DFT results

In3Sb2As in P3m1; PET-OMAD-S+D3(BJ) (machine-learned potential); volume 31.3 Å³/atom
(11-20) In2NSb surface in R3m, d_slab = 7.8 Å; DFT (PBE); work function 4.02 eV
ZrTiNbN3 in Imm2, neutral titanium antisite on the zirconium site (Ti_Zr), 30-atom supercell, referenced to the pure elements; MACE-MPA-0 (machine-learned potential); defect formation energy -0.07 eV
PbTiBr6 in R3, atomically thin sheet, layer count 4; rSCAN (remark: doubtful); electron affinity 5.88 eV
(010) Sc2Nb2AuAg surface in Cm, d_slab = 9.1 Å; DFT (r2SCAN); density of states within about 0.2 eV of the Fermi level 0.799 states/eV per atom
(11-20) Al2PAs surface in R3m, d_slab = 9.9 Å; HSE03; ionization energy 5.84 eV
(001) β-iron monoboride surface, d_slab = 4.0 Å; DFT (PBE); net moment 1.00 μB/atom
(010) LiAuAsCl surface in Pmmn, d_slab = 7.1 Å; DFT (PBE); theoretical band gap 0.00 eV